[HSE06-D3(BJ)//r2SCAN+rVV10] bare monoclinic HfO2(001), etch step *Hf + *OH + HBr(g) → *Hf-Br + H2O(g) (HBr turning OH into H2O; once the site has reacted with 1 HBr), 1.06 nm² cell (remark: not checked against measurements; the reference surface relaxed to a lower form; the surface is metastable, as it has a lower form): adsorption energy before reaction (negative if bound) = -0.69 eV, E_rxn, isolated reactants to isolated products = -0.34 eV, ΔE from separated reactants to adsorbed products, prior to desorption = -0.72 eV, energy of the desorbed gaseous product relative to its adsorbed state = 0.38 eV
[HSE06 (partly with r2SCAN force constants) + T-matrix and Boltzmann transport] wurtzite ZnO [P63mc], Zr on Zn's site, charge +2, no free-carrier scattering, 1e20 defects/cm³, averaged over directions (remark: the same calculation in r2SCAN missed its lab check on dopants that give free carriers; the defect's scattering is probably a little low; the change in the bonds probably reaches beyond the atoms calculated): lattice thermal conductivity (T = 300 K, boundary mean free path Λb = 20 nm) = 9.03 W/(m·K), lattice thermal conductivity (T = 300 K, boundary mean free path Λb = 100 nm) = 16.1 W/(m·K), lattice thermal conductivity (T = 300 K, boundary mean free path Λb = 1000 nm) = 24.6 W/(m·K)
[HSE06 (relaxed in HSE06)] interstitial molecular O2 in amorphous In-Ga-Zn-O with In:Ga:Zn of 4:1:1, at a site next to a void, relaxing in charge state 0 to triplet O2 with one O not bonded to any metal and the other bonded to In at 2.48 Å, Fermi level at the CBM, relative to O2 gas (remark: a learned potential made the glass; not checked against measurements, and a related check on crystals missed; without dispersion; one site in one model): formation energy at charge 0 = 1.55 eV
[a collision-limit estimate on ωB97M-V//PBE0-D3(BJ) with Lindemann falloff] gas-phase reaction Al(C2H5)2Br → Al(C2H5)(CH2)Br + CH3 (remark: not checked against measurements): log10(k_max / s⁻¹) at 300 °C in 100 Pa N2, with k_max an upper bound on the rate constant = -12.4
[r²SCAN] InGaZnO4 (amorphous, quench rate = 270 K/ps), O atom (bonded to 2 In and 1 Ga; 3.64 Å from the defect) at an O vacancy (charge +2; the missing O was bonded to 2 In and 1 Ga; nearest metals Ga at 2.1 Å, In at 2.4 Å, In at 2.8 Å, Ga at 3.5 Å and In at 3.8 Å) (remark: such values missed their lab check; a learned potential made the glass; includes a lasting rearrangement of the glass): electric quadrupole coupling constant C_Q of the O-17 nucleus = 5.00 MHz, electric-field-gradient (EFG) asymmetry η = 0.41
[HSE06 on r2SCAN geometries] amorphous In2O3, In atom (bonded to 5 O; 3.79 Å from the defect) at interstitial H (charge -1; as a hydroxyl; nearest metals In at 2.6 Å, In at 2.7 Å, In at 3.0 Å, In at 3.1 Å and In at 3.2 Å) (remark: such values missed their lab check, which had only other elements; a learned potential made the glass; it may ionize in a larger cell; metals trap two of the electrons, and in HSE06 such forms are almost never as stable as charge +1; includes a lasting rearrangement of the glass): ¹¹⁵In quadrupole coupling C_Q (eQV_zz/h) = 216 MHz
[r2SCAN+rVV10 on rescaled rev-vdW-DF2 geometries] substitutional P at the Mo site 2.4 Å below the Si-terminated Mo3Si(110) surface (remark: the same calculation in rev-vdW-DF2 missed its lab check on pure metals): E_subst for P replacing Mo, with μ(P) = E(PH3, gas) − (3/2)E(H2, gas) and μ(Mo) = E(solid Mo) per atom = 0.98 eV, energy of segregation from the corresponding site 4.1 Å deep to this site (negative if favorable) = -0.02 eV
[ωB97M-V//ωB97X-D3(BJ)] gas-phase dissociative electron attachment e⁻ + SiH2(NsBu2) → SiH(NsBu2) + H⁻ (remark: not checked against measurements): thermochemical reaction threshold ΔE(0 K) = 1.27 eV
[ωB97M-V/SMD//B3LYP-D4 with no outer waters] [Zn(H2O)6]²⁺ complex in water, S = 0 state in an octahedral environment: highest occupied molecular orbital (HOMO) energy = -12.048 eV, E_LUMO (possibly a diffuse state) = 0.319 eV, Gibbs energy of solvation in a continuum solvent = -912.2 kJ/mol, dipole moment relative to the centre of mass = 6.14 D
[optB88-vdW//rev-vdW-DF2] Al(CH3CH(CH3)O)Cl adsorbed on Al-terminated γ-TiAl(110) (remark: the same calculation in rev-vdW-DF2 missed its lab check): reaction energy of formation from solid aluminum and the gases CH4, H2O, HCl and H2 = -1.98 eV
[ωB97M-V//PBE0-D3(BJ)] gas-phase reaction Al(acac)3 + HF → AlF(acac)2 + Hacac, acac: acetylacetonato (remark: not checked against measurements): ΔH_rxn at 298 K = 21.2 kJ/mol, reaction Gibbs energy, ΔrG, at T = 298 K and p = 1 bar = -1 kJ/mol, reaction Gibbs energy, ΔrG, at T = 500 K and p = 1 bar = -16 kJ/mol, reaction Gibbs energy, ΔrG, at T = 700 K and p = 1 bar = -31 kJ/mol
[r2SCAN on r2SCAN+rVV10 geometries] (0001)-oriented α-Al2O3 with its surface hydroxylated to 15.3 bridging OH per nm², O atom (bonded to C and Al; accepting 2 H bonds from O) of intact adsorbed AlMe2(OiPr), 0.73 nm⁻² coverage: ground-state QTAIM charge of O = -1.37 e, O Bader charge (core-hole state, incl. hole charge) = -0.79 e, adsorbate Bader electron gain in the core-hole state (overstates charge transfer) = 0.12
[PBE0-D3(BJ)//ωB97X-D3(BJ)] gaseous ZrCl⁺, triplet, cation of: zirconium monochloride (remark: the singlet is spin-contaminated, so the true gap is probably about twice this): singlet–triplet splitting ΔEST (singlet minus triplet, no ZPE) = 0.22 eV
[HSE06 + Boltzmann transport with a constant mean free path] CaRh6As4 [P-6m2], r2SCAN structure (remark: not checked against measurements): transverse orbital magnetoresistance Δρ/ρ at Bλ = 100 T nm (averaged over three axes) = 1.5 %, transverse orbital magnetoresistance Δρ/ρ at Bλ = 1000 T nm (averaged over three axes) = 47 %, longitudinal orbital magnetoresistance Δρ/ρ at Bℓ = 100 T nm, averaged over three axes = 0.94 %, longitudinal orbital magnetoresistance Δρ/ρ at Bℓ = 1000 T nm, averaged over three axes = 19 %
[LDA] ZrO2:(Al,Ta) in the polar Pca2₁ phase, on 6.25% and 6.25% of cation sites respectively, (001) film, in-plane biaxial strain 0%, a single quasi-random Zr28Al2Ta2O64 configuration (remark: not checked against measurements): ⟨ε^S⟩, static relative permittivity = 25.0, static relative permittivity εr along the film normal at constant strain = 27.4, ε∞ (mean) = 5.45, static dielectric tensor component ε11 at fixed strain, with 1 along the long axis a = 20.6, εb at fixed strain (static) = 26.9, static dielectric constant along the polar c axis at fixed strain = 27.4
[HSE06-D3(BJ)//r2SCAN+rVV10 with a CCSD(T) cluster correction] otherwise Cl-covered Si(001)-2×1, reaction SiH2(g) → SiH2* (addition to dangling bonds; the Si atom bridges the two sites) at the two atoms of one dimer (bare Si and bare Si), 2.36 nm² cell (remark: not checked against measurements; a structure isn't fully relaxed): reaction energy with the separated reactants as the zero of energy, to the product = -3.64 eV
[r2SCAN+rVV10] wurtzite InN, 180° domain wall, (21-30) wall plane, array of kinks spaced 2.5 cells apart on an IDB*, wall moves as the kinks move, -2% equibiaxial strain in the (0001) plane (remark: this method missed its lab check; one structure has almost no gap): interfacial expansion normal to the DW = 8 pm
[PBEsol on r2SCAN geometries] Ga atom occupying an Ta site in amorphous Ta4N5, unweighted average over sites (remark: not checked against measurements; a learned potential made the glass): ΔE_sub, reference: bulk Ga, bulk Ta = 2.08 eV
[ωB97M(2)//PBE0-D3(BJ)] gas-phase reaction Sr(mmp)2 → Sr(mmp) + mmp, mmp: 1-methoxy-2-methyl-2-propoxo (remark: not checked against measurements): bond dissociation enthalpy, ΔH_298 = 432.8 kJ/mol
[r2SCAN+rVV10] TiN(100) (clean surface), inhibitor layer of butanoic acid (bound by nPrCOOH → C4H7O2* + ½ H2), 1.78 nm² surface unit cell, packing density 0.6 molecules/nm² (remark: its electronic state is in doubt): mean O-Ti bond length to the surface = 2.09 angstrom, mean Bader (QTAIM) charge of a molecule's largest adsorbed fragment = -0.76 e, change in cell dipole moment relative to the uninhibited surface, positive with the positive end outward = -0.02 e Å
[ωB97M-V/C-PCM//B3LYP-D4] Si–N bond rupture in the Si(OSiH3)3-NHSiH3 cluster model of silicon oxynitride on reaction with H2O in aqueous medium, associative route in pure H₂O, 3 explicit waters in addition to the reactants (remark: this method missed its lab check): relative Gibbs energy of the pre-reactive complex (25 °C, separated reactants as zero) = 29.8 kJ/mol, relative Gibbs energy of TS1 (Si-O formation, 25 °C, separated reactants taken as zero) = 52.8 kJ/mol, G_rel of the 1st intermediate (adduct, T = 25 °C, referenced to separated reactants) = 50.5 kJ/mol, Gibbs energy ΔG of transition state 2 (transfer of hydrogen) relative to the infinitely separated reactants at 25 °C = 88.0 kJ/mol, second-intermediate free energy referenced to the free reactants (adduct, 25 °C) = 91.2 kJ/mol, Int3 adduct free energy vs. free reactants (25 °C) = 31.0 kJ/mol
[PBEsol + Boltzmann transport with a constant relaxation time] Heusler LiAg2In [Fm-3m], relaxed using the r2SCAN functional (remark: the same calculation in r2SCAN missed its lab check on Hall coefficients for a constant mean free path): normal Hall coefficient at 295 K (low field, negative for n-type conduction) = 0.677 ×10⁻¹⁰ m³/C
[PBEsol on r2SCAN geometries] ruthenium interstitial in amorphous W39Si23N38, inserted into the largest voids, then relaxed, average over sites (remark: not checked against measurements; a learned potential made the glass; the glass settled further at some sites): solution energy with respect to elemental bulk Ru = 0.08 eV
[r2SCAN+rVV10//rev-vdW-DF2] Mo(CH2CCH2)Cp(CO)2 adsorbed on Mo(111) (remark: the same calculation in rev-vdW-DF2 missed its lab check): formation energy referenced to solid Mo and gas-phase CH4, H2O and H2 = 8.79 eV
[binary-encounter-Bethe (BEB) theory on Hartree-Fock orbitals with an ωB97M-V threshold] gaseous RuI3, name: ruthenium triiodide (remark: not checked against measurements; Hartree-Fock's electronic state may differ from DFT's): total electron-impact ionization cross section Q_ion(10 eV) = 0.199 Å², total electron-impact ionization cross section Q_ion(12 eV) = 1.73 Å², total electron-impact ionization cross section Q_ion(15 eV) = 5.37 Å², total electron-impact ionization cross section Q_ion(20 eV) = 10.2 Å², total electron-impact ionization cross section Q_ion(30 eV) = 15.7 Å², total electron-impact ionization cross section Q_ion(50 eV) = 18.9 Å²
[rev-vdW-DF2//r2SCAN+rVV10] H-terminated Si0.5Ge0.5(100)-(2×1) surface with one H per dimer atom, etch step (*Si)2(*SiH)GeF + HF(g) + H2O(g) → (*Si)(*SiH)GeF2 + *SiH + H2O(g) (HF breaking the Ge-Si back bond, with H2O as the proton's relay), Ge site, starting bonds (Å): F 1.76, Si 2.40, Si 2.41, Si 2.45, cell 1.22 nm² (remark: not checked against measurements; one random arrangement of the alloy): E_ads of both molecules together before reaction (negative if bound) = -0.96 eV
[RPBE//rev-vdW-DF2] loss of SiCl3 from adsorbed cyclo[C(CH2CH3)(SiCl3)CHCHCHCH] to give EtCp(ads) and SiCl3(ads) on IrSi(011) terminated by silicon (cell setting b < a < c) (remark: only an estimate, as no saddle converged): energy barrier for the surface reaction from the adsorbed initial state = 1.48 eV, transition-state energy relative to the gas-phase reactant = 1.38 eV
[LAK on r2SCAN geometries] amorphous In-Ga-Zn oxide (In:Ga:Zn = 2:1:2), O atom (bonded to 2 In, 1 Ga and 1 Zn; 3.03 Å from the defect) at interstitial H (charge -1; as H on metal; nearest metals Ga at 1.7 Å, Ga at 1.8 Å, In at 2.7 Å, Zn at 3.0 Å and Ga at 3.3 Å) (remark: such values missed their lab check; a learned potential made the glass; usually not the lowest form at this charge): electric quadrupole coupling constant C_Q of the O-17 nucleus = 1.64 MHz
[RPBE] Ag_3/WC(0001)-W (clean surface, W-terminated), without surface reaction (remark: the same calculation in r2SCAN+rVV10 missed its lab check): energy of the heaped or upright form less the flat-lying form = 0.58 eV
[r2SCAN-D4//ωB97X-D3(BJ)] gaseous ZrMeCl2⁻, singlet, anion of: dichloro(methyl)zirconium (remark: a ground state's spin is unsure): E(triplet) − E(singlet) = 0.03 eV
[RPBE//rev-vdW-DF2] reaction Ru(acac)* → Ru(CH3C(O)CHC(CH2)O)* + H* on Ru(10-15), acac: acetylacetonate (remark: this method puts whole depositions too far uphill): ΔE_rxn (species adsorbed separately) = -0.52 eV
[LDA on r2SCAN+rVV10 geometries] a shorted capacitor of wurtzite AlN (0001) between O-ended IrO2(101) electrodes, 8 cation planes thick, rutile IrO2 strained to fit the film, single domain, polarized from bottom to top, with one N moved from the film's outermost layer into the electrode at the top interface, one per 50 Å², neutral cell (remark: not checked against measurements; an electrode reconstructed; the vacancy moved or changed its form; the defect is spread over several sites): film-to-electrode N transfer energy ΔE = -0.57 eV